Simulation summary

## distorted cubic TaN(100) without adsorbates, surface Ta atom (bonded to 5 N, and to N of the adsorbate; 0.3 Å below the adsorbate-free surface's top heavy atom; Ta-N 2.08 to 2.45 Å, Ta-adsorbate N 1.93 Å) beside reacted W(NtBu)2(NMe2)2 (split into C10H24N3W (on N and Ta) and C2H6N (on Ta)), areal coverage of 0.65 per square nanometer
r2SCAN on r2SCAN+rVV10 geometries results
remark: the thin slab distorts; the surface is metastable, as it has a lower form; other products may be lower
atoms-in-molecules (AIM) charge on Ta in the ground state: 2.31 e
net Bader charge of the core-ionized tantalum atom, core-hole charge included: 1.86 e